## Y6GaAs2 in P-62m, (10-10) surface, 20.3 Å film
HSE06 results
D(E) averaged from about 0.2 eV below to about 0.2 eV above EF: 0.719 states/eV per atom

## Nb5Ni in Cmmm, (100) surface, 9.1 Å film
PET-OMat-S (machine-learned potential) results
surface formation energy: 2.04 J m-2

## ScNiCu in Cmcm, (100) surface, 7.9 Å film
HSEsol results
WF: 3.96 eV

## ordered TaWS0.5Se3.5 in Pm, no. 6, neutral Se vacancy defect (site 7 of 7), supercell of 24 atoms
BEEF-vdW results
D(E) averaged from about 0.4 eV below to about 0.4 eV above EF: 0.473 states/eV per atom